Q: What does r2SCAN with HSE06 band edges give for a Va_O center in Ta₉VO₂₅ (space group I4̄) (site 8g at 0.18 0.78 0.01, in the growth that favours it most) (remark: further charges may be stable)?
A: The formation energy with Fermi level in mid gap is -0.27 eV.

Q: What does r2SCAN with HSE06 band edges give for a Scᵢ center in Lu₃ScO₆ (space group R3̄)?
A: The transition level above valence band (+3/+2) is 3.92 eV, the transition level below conduction band (+3/+2) is 2.03 eV, the transition level above valence band (+2/+1) is 4.38 eV, the transition level below conduction band (+2/+1) is 1.58 eV, the transition level above valence band (+1/0) is 5.36 eV and the transition level below conduction band (+1/0) is 0.59 eV.

Q: What does r2SCAN with HSE06 band edges give for N on Se's site in Zn8TeSe7 (space group F-43m) (site 24g at 0.5 0.25 0.25, in the growth that favours it most)?
A: The formation energy with Fermi level in mid gap is 1.69 eV.

Q: What does HSE06 give for the (101̄1) surface plane of Ca₅P₃H (space group P6₃/mcm) (terminated by half a plane of Ca₂H, with P beneath, from the bulk band edges)?
A: The ionization energy is 3.21 eV.

Q: What does HSE06 give for a vacancy of Cu next to interstitial H in Cu2O (space group Pn-3m) (remark: the host may rearrange around H_i(-1))?
A: The binding energy (positive if they attract) (Fermi level at the conduction band's bottom) is 0.82 eV.

Task: estimate the r2SCAN result for a Vac_Ge[0] center in Ca₃GeO (space group Pnma) (Ge-rich).
Answer: unrelaxed formation energy 4.25 eV

Task: estimate the r2SCAN result for the (001) surface plane of Li₄SeO₅ (space group C2/c) (Li-terminated, with O and Li beneath, from the bulk band edges).
Answer: ionization energy 5.75 eV

Task: estimate the r2SCAN result for the (201̄) surface plane of BiCrO₄F (space group C2/m) (O-terminated, with Bi beneath, from the bulk band edges).
Answer: electron affinity 4.72 eV

Task: estimate the r2SCAN result for the (101̄1) surface plane of C14 Laves phase MgZn₂ (terminated by half a plane of Mg, with 2 Zn beneath and, on the other side, terminated by half a plane of Mg, with MgZn beneath).
Answer: mean surface energy 1.03 J/m² and mean tensile surface stress averaged over directions 1.7 N/m

Q: What does r2SCAN give for interstitial As (Asᵢ) diffusion in germanium (charge state +1)?
A: The migration barrier (in all three dimensions) is 0.20 eV.

Q: What does r2SCAN+rVV10 give for the (100) surface plane of Te₂SO₇ (space group Pmn2₁) (O-terminated, with Te beneath)?
A: The empty surface states below conduction bottom is 0.37 eV and the tensile surface stress averaged over directions is 0.2 N/m.

Q: What does r2SCAN with HSE06 band edges give for a C_O center in Y₆SeO₁₂ (space group R3̄) (site 18f at 0.03 0.23 0.4) (remark: further charges may be stable)?
A: The zero phonon line (hole capture at charge +3) is 1.97 eV, the relaxation energy (hole capture at charge +3) is 1.26 eV, the mean phonon energy (hole capture at charge +3) is 50 meV, the lower bound on the Huang Rhys factor (hole capture at charge +3) is 25.3, the classical barrier to nonradiative capture (hole capture at charge +3) is 0.10 eV and the emission peak if radiative (hole capture at charge +3) is 0.71 eV.

Task: estimate the HSE06 result for a Va_F center in strontium vanadate fluorapatite (Sr₅V₃O₁₂F).
Answer: transition level above valence band (+1/0) 4.82 eV and transition level below conduction band (+1/0) 0.85 eV

Q: What does r2SCAN+rVV10 give for BeGaI₃ (space group Ama2)?
A: The layer ionisation energy is 5.98 eV, the layer electron affinity is 2.76 eV, the layer thickness between outermost nuclei is 9.27 Å, the layer spacing in the crystal is 12.70 Å and the shortest contact between layers is 4.04 Å.

Q: What does r2SCAN with HSE06 band edges give for a Vac_Li center in dilithium cyanamide (space group I4/mmm) (remark: further charges may be stable)?
A: The zero phonon line (electron capture at charge 0) is 3.47 eV, the relaxation energy (electron capture at charge 0) is 0.85 eV, the mean phonon energy (electron capture at charge 0) is 79 meV, the lower bound on the Huang Rhys factor (electron capture at charge 0) is 10.9, the classical barrier to nonradiative capture (electron capture at charge 0) is 2.01 eV and the emission peak if radiative (electron capture at charge 0) is 2.62 eV.

Task: estimate the r2SCAN result for the (101̄1) surface plane of Zr₅AlSn₃ (space group P6₃/mcm) (terminated by half a plane of Al, with Zr beneath).
Answer: tensile surface stress averaged over directions 1.8 N/m

Q: What does r2SCAN+rVV10 give for the (1̄11) surface plane of AsS₂ (space group P1̄) (AsS-terminated, with S beneath)?
A: The tensile surface stress averaged over directions is 0.0 N/m.

Task: estimate the r2SCAN result for Si on Hf's site next to interstitial H in HfO2 (space group Pca21).
Answer: transition level above valence band (+1/-1) 2.84 eV

Task: estimate the HSE06 result for a Vac_Zn center in gahnite (zinc aluminate).
Answer: zero phonon line (electron capture at charge -1) 4.33 eV, relaxation energy (electron capture at charge -1) 1.29 eV, mean phonon energy (electron capture at charge -1) 78 meV, lower bound on the Huang Rhys factor (electron capture at charge -1) 16.5, classical barrier to nonradiative capture (electron capture at charge -1) 1.79 eV and emission peak if radiative (electron capture at charge -1) 3.04 eV

Q: What does r2SCAN+U give for a Va_O[0] center in cobalt(II) pyrovanadate (space group P2₁/c) (site 4e at 0.32 0.63 0.65, O-rich)?
A: The formation energy is 3.69 eV.

Task: estimate the HSE06 result for the As_Si–F_C pair in 4H-carborundum (remark: shallow levels aren't counted).
Answer: highest stable charge 2 e and lowest stable charge 0 e

Q: What does HSE06 give for the Vac_Si–Oᵢ pair in zinc-blende SiGe (space group F4̄3m) (an ordered alloy) (remark: v_Si–O_i(-2) can rearrange into a lower defect)?
A: The binding energy (positive if they attract) (Fermi level at the conduction band's bottom) is 1.01 eV.

Task: estimate the HSE06 result for the (100) surface plane of ditantalum pentoxide (space group C2/m) (O-terminated, with TaO beneath, from the bulk band edges).
Answer: electron affinity 4.12 eV
In experiments on Ta2O5 (phase not stated), the electron affinity is 3.3 eV.

Task: estimate the r2SCAN with HSE06 band edges result for a Si_Sb center in SbO(AsO₄) (space group P2₁2₁2₁).
Answer: zero phonon line (electron capture at charge 0) 2.17 eV, relaxation energy (electron capture at charge 0) 1.21 eV, mean phonon energy (electron capture at charge 0) 70 meV, lower bound on the Huang Rhys factor (electron capture at charge 0) 17.3, classical barrier to nonradiative capture (electron capture at charge 0) 0.19 eV and emission peak if radiative (electron capture at charge 0) 0.96 eV

Task: estimate the r2SCAN result for the (001) surface plane of ZnGaAlO₄ (space group Imma) (terminated by half a plane of Zn, with 2 O beneath, from the bulk band edges).
Answer: electron affinity 2.69 eV

Q: What does r2SCAN give for a random alloy of Sc0.233Ca0.767S (space group Fm-3m)?
A: The formation energy is -2.33 eV/atom.

Q: What does r2SCAN give for the (101̄2) surface plane of TiPtGa (space group P6₃/mmc) (PtGa-terminated, with 2 Ti beneath)?
A: The surface energy is 1.60 J/m2.

Task: estimate the r2SCAN result for the (211) surface plane of Cu₅Sc₅O₁₃ (space group P1) (O-terminated, with O and 3 O beneath).
Answer: work function 5.25 eV

Task: estimate the r2SCAN+rVV10 with HSE06 band edges result for Pb vacancy in alpha-PbO (space group P4/nmm) (in the growth that favours it most) (remark: further charges may be stable).
Answer: formation energy with Fermi level at valence band top (charge -2) 3.79 eV

Task: estimate the r2SCAN result for the (001) surface plane of Bi₂O(SO₄)₂ (space group P1̄) (O-terminated, with O and O beneath, from the bulk band edges).
Answer: electron affinity 3.64 eV

Task: estimate the r2SCAN result for the Re_W–Vac_W pair in 2H-tungsten(IV) selenide (space group P6₃/mmc) (remark: the donor level of Re_W is probably too deep).
Answer: binding energy (positive if they attract) (Re_W(+1) + v_W(-1) → Re_W–v_W(0)) 0.55 eV, binding energy (positive if they attract) (Re_W(+1) + v_W(-2) → Re_W–v_W(-1)) 0.96 eV and binding energy (positive if they attract) (Re_W(0) + v_W(-2) → Re_W–v_W(-2)) 1.09 eV

Task: estimate the r2SCAN on a learned potential's paths result for interstitial Se (Seᵢ) diffusion in CdZn₃Se₄ (space group P4̄3m) (path: the easiest).
Answer: migration barrier 0.12 eV